Pd3Se2(10-11) slab [R32] / DFT (r2SCAN) / O adsorption energy (r2SCAN) 2.152 eV / E_ads of OOH (r2SCAN) 4.12 eV / r²SCAN adsorption energy difference ΔE_O − ΔE_OOH -1.97 eV
Ta4Mo3Ir(001) slab [Pmmm] / DFT (r2SCAN) / O adsorption energy (r2SCAN) -2.343 eV